[PBE] tetragonal Bi2CdS4 (I-42d): calculated energy band gap = 1.1 eV